{"formula": "gaseous GeCl2(CO)", "case": "name: carbonyldichlorogermanium", "xc": "ωB97X-D3(BJ)", "central atom–ligand distance d(Ge–Cl) [Å]": 2.193, "interatomic distance d(Ge-C) [Å]": 2.727, "angle between the Ge–C and Ge–Cl bonds [degrees]": 85, "∠Cl–Ge–Cl [degrees]": 99}
{"formula": "a-InGaZnO (In:Ga:Zn = 1:2:1)", "case": "In atom (bonded to 5 O; 2.66 Å from the defect) at interstitial H (charge -1; as a hydroxyl; nearest metals Ga at 2.5 Å, Ga at 2.6 Å, Ga at 2.6 Å, In at 2.7 Å and Ga at 3.4 Å)", "xc": "r²SCAN", "remark": "such values missed their lab check, which had only other elements; a learned potential made the glass; metals trap two of the electrons, and in HSE06 such forms are almost never as stable as charge +1; includes a lasting rearrangement of the glass; the sign means little, as η is near 1", "C_Q (e²qQ/h) of ¹¹⁵In [MHz]": -142, "η (EFG)": 0.98}
{"formula": "AlCl₃ on Si(111) terminated by one OH group per surface Si atom", "case": "coverage 0.87 per nm², intact", "xc": "r2SCAN+rVV10", "remark": "an idealized termination", "shortest interfacial Al-O bond, adsorbate Al to substrate O [Å]": 1.83, "shortest H-bond distance r(H···Cl), surface O-H donor [Å]": 2.19, "largest Al-Cl bond length change upon adsorption [Å]": 0.086}
{"formula": "amorphous In-Ga-Zn oxide (In:Ga:Zn = 4:2:3)", "case": "In atom (bonded to 5 O; 3.79 Å from the defect) at interstitial H (charge +1; as a hydroxyl; nearest metals Zn at 2.4 Å, In at 2.5 Å, Zn at 2.5 Å, In at 2.6 Å and In at 2.6 Å)", "xc": "LAK on r2SCAN geometries", "remark": "such values missed their lab check, which had only other elements; a learned potential made the glass; the sign means little, as η is near 1", "C_Q (e²qQ/h) of ¹¹⁵In [MHz]": -110}